Relaxed structures from a DFT study of Mg on Ga's site next to a vacancy of Ga in GaAs (F-43m)

They can include metastable forms, forms that only their symmetry keeps from distorting, and reference structures, such as a clean host or a free molecule. Many lattices were held, and may come from another functional. Learned potentials proposed many of the starting structures, and made any amorphous part.

A supercell with the defect (108 As, 106 Ga and 1 Mg atoms, charge -2), relaxed in r2SCAN:
215
Lattice="0 0 -17.0037 17.0042 0 0 0 -17.0043 0" pbc="T T T"
Ga 16.999 -17 -16.999
Ga 2.827 -14.175 -17
Ga 0.006 -11.328 -17.001
Ga 5.658 -11.33 -16.996
Ga 8.491 -8.497 -16.998
Ga 14.176 -8.496 -16.994
Ga 11.334 -5.662 -16.997
Ga 0.023 -5.647 -16.965
Ga 5.648 -5.645 -16.967
Ga 2.85 -2.817 -16.973
Ga 8.489 -2.824 -16.991
Ga 5.657 -0.005 -16.991
Ga 2.832 -8.434 -16.934
As 1.415 -15.586 -15.589
As 7.089 -15.582 -15.592
As 12.742 -15.573 -15.603
As 4.249 -12.756 -15.584
As 9.911 -12.743 -15.589
As 15.589 -12.744 -15.589
As 1.42 -9.9 -15.574
As 7.066 -9.9 -15.575
As 12.753 -9.915 -15.584
As 9.914 -7.083 -15.583
As 15.593 -7.075 -15.575
As 12.761 -4.253 -15.588
As 7.069 -4.234 -15.553
As 9.954 -1.415 -15.616
As 15.573 -1.409 -15.59
As 4.22 -6.96 -15.461
As 1.402 -4.182 -15.534
As 4.245 -1.391 -15.55
Ga 8.578 -16.966 -14.217
Ga 14.155 -16.989 -14.191
Ga 5.648 -14.197 -14.154
Ga 16.998 -14.176 -14.173
Ga 11.347 -14.145 -14.175
Ga 2.833 -11.33 -14.168
Ga 8.486 -11.33 -14.164
Ga 14.183 -11.322 -14.166
Ga 11.335 -8.499 -14.162
Ga 8.5 -5.66 -14.16
Ga 11.354 -2.829 -14.173
Ga 0.025 -8.462 -14.146
Ga 5.65 -8.468 -14.146
Ga 14.188 -5.647 -14.146
Ga 5.694 -2.774 -14.111
Ga 0.02 -2.716 -14.089
Ga 2.726 -0.051 -14.107
Ga 2.786 -5.472 -13.974
As 4.242 -15.632 -12.761
As 9.945 -15.564 -12.755
As 15.563 -15.589 -12.776
As 7.073 -12.759 -12.755
As 1.421 -12.749 -12.768
As 12.759 -12.738 -12.752
As 12.76 -7.088 -12.753
As 9.945 -4.26 -12.76
As 7.215 -1.386 -12.812
As 12.761 -1.416 -12.753
As 4.247 -9.912 -12.745
As 9.907 -9.914 -12.75
As 15.602 -9.906 -12.748
As 7.07 -7.055 -12.735
As 1.402 -7.029 -12.68
As 15.604 -4.244 -12.742
As 1.531 -1.541 -12.622
As 4.3 -3.926 -12.433
Ga 2.819 -14.195 -11.353
Ga 5.657 -0.151 -11.399
Ga 0.031 -0.037 -11.442
Ga 8.46 -14.212 -11.34
Ga 14.177 -14.173 -11.344
Ga 0.012 -11.339 -11.335
Ga 5.658 -11.344 -11.329
Ga 11.315 -11.349 -11.334
Ga 2.851 -8.473 -11.317
Ga 8.49 -8.491 -11.325
Ga 14.169 -8.508 -11.326
Ga 11.353 -5.674 -11.328
Ga 5.691 -5.609 -11.28
Ga 8.542 -2.842 -11.342
Ga 14.197 -2.827 -11.325
Ga 11.349 0.002 -11.339
Ga 0.011 -5.598 -11.21
As 4.241 -1.933 -10.445
As 1.384 -15.599 -10.006
As 1.514 -4.125 -10.038
As 7.026 -15.652 -9.944
As 12.763 -15.589 -9.918
As 4.246 -12.769 -9.923
As 9.89 -12.78 -9.925
As 15.59 -12.755 -9.921
As 1.421 -9.912 -9.917
As 7.077 -9.918 -9.916
As 12.748 -9.939 -9.919
As 9.95 -7.114 -9.914
As 15.564 -7.096 -9.903
As 4.243 -7.045 -9.893
As 7.208 -4.308 -9.889
As 12.759 -4.254 -9.916
As 9.933 -1.415 -9.916
As 15.626 -1.426 -9.923
Mg 2.849 -0.279 -8.776
Ga 5.652 -2.891 -8.654
Ga 0.025 -14.207 -8.552
Ga 2.719 -5.607 -8.552
Ga 5.646 -14.211 -8.49
Ga 11.33 -14.183 -8.509
Ga 2.835 -11.346 -8.507
Ga 8.493 -11.345 -8.503
Ga 14.172 -11.349 -8.506
Ga 5.655 -8.489 -8.507
Ga 11.345 -8.533 -8.492
Ga 16.998 -8.502 -8.494
Ga 8.572 -5.714 -8.465
Ga 14.146 -5.695 -8.481
Ga 0.02 -2.95 -8.528
Ga 11.348 -2.839 -8.498
Ga 8.478 -0.016 -8.517
Ga 14.201 -0.023 -8.523
As 4.228 -15.677 -7.175
As 9.906 -15.597 -7.093
As 15.607 -15.602 -7.098
As 1.421 -12.777 -7.099
As 7.078 -12.764 -7.095
As 12.751 -12.764 -7.087
As 4.248 -9.919 -7.086
As 9.911 -9.931 -7.081
As 15.586 -9.932 -7.081
As 1.412 -7.09 -7.081
As 7.087 -7.09 -7.079
As 12.734 -7.108 -7.065
As 4.238 -4.258 -7.133
As 9.94 -4.255 -7.063
As 15.553 -4.283 -7.077
As 1.38 -1.511 -7.098
As 7.026 -1.442 -7.149
As 12.762 -1.417 -7.085
Ga 5.646 -16.993 -5.707
Ga 2.86 -14.23 -5.726
Ga 8.492 -14.177 -5.673
Ga 14.183 -14.19 -5.685
Ga 0.009 -11.355 -5.675
Ga 5.66 -11.346 -5.673
Ga 11.336 -11.346 -5.669
Ga 2.826 -8.5 -5.671
Ga 8.494 -8.508 -5.662
Ga 14.175 -8.512 -5.659
Ga 5.645 -5.652 -5.695
Ga 16.997 -5.676 -5.668
Ga 2.818 -2.854 -5.691
Ga 8.459 -2.838 -5.707
Ga 14.173 -2.845 -5.665
Ga 0.026 -0.054 -5.705
Ga 11.33 -0.009 -5.678
Ga 11.34 -5.675 -5.641
As 1.422 -15.605 -4.275
As 7.079 -15.599 -4.26
As 12.751 -15.592 -4.26
As 4.24 -12.764 -4.261
As 9.914 -12.757 -4.253
As 15.587 -12.76 -4.255
As 4.248 -7.082 -4.254
As 7.072 -4.253 -4.258
As 4.246 -1.422 -4.267
As 9.892 -1.424 -4.274
As 15.59 -1.421 -4.252
As 1.416 -9.922 -4.248
As 7.075 -9.922 -4.246
As 12.75 -9.924 -4.247
As 9.908 -7.089 -4.237
As 15.587 -7.09 -4.239
As 1.421 -4.267 -4.245
As 12.753 -4.253 -4.233
Ga 0.011 -14.181 -2.851
Ga 5.66 -14.176 -2.843
Ga 11.337 -14.173 -2.842
Ga 2.831 -11.329 -2.824
Ga 8.496 -11.338 -2.834
Ga 14.172 -11.341 -2.836
Ga 0.004 -8.503 -2.823
Ga 5.657 -8.495 -2.826
Ga 11.334 -8.503 -2.828
Ga 2.832 -5.669 -2.826
Ga 8.483 -5.664 -2.826
Ga 14.179 -5.668 -2.818
Ga 0.012 -2.836 -2.834
Ga 5.657 -2.828 -2.841
Ga 11.315 -2.832 -2.842
Ga 2.835 -0.007 -2.842
Ga 8.494 -0.002 -2.841
Ga 14.174 -0.005 -2.845
As 4.249 -15.588 -1.417
As 9.914 -15.585 -1.427
As 15.588 -15.586 -1.427
As 1.417 -12.753 -1.418
As 12.75 -12.752 -1.42
As 7.076 -12.749 -1.42
As 4.238 -9.884 -1.38
As 9.913 -9.917 -1.414
As 15.586 -9.918 -1.413
As 1.419 -7.075 -1.397
As 7.063 -7.074 -1.395
As 12.752 -7.084 -1.409
As 4.246 -4.244 -1.41
As 9.905 -4.25 -1.409
As 15.6 -4.248 -1.404
As 1.421 -1.416 -1.409
As 7.078 -1.415 -1.416
As 12.752 -1.42 -1.433
Ga 11.35 -16.995 -0.028
Ga 8.496 -14.166 -0.005
Ga 14.177 -14.164 -0.007
Ga 11.335 -11.332 0.001
Ga 14.173 -2.826 0
